Formula & Symmetry & Case & Functional & Density of states N(E) averaged over approximately E$_F$ ± 0.2 eV [states/eV per atom] \\
\hline
tetragonal HgSnBi$_2$ & I$\bar{4}$2d & - & BEEF-vdW & 0.178 \\
LaFe2Ge2 & I4/mmm & +1.6% uniaxial strain along [100], other dimensions held & optB86b-vdW & 0.741 \\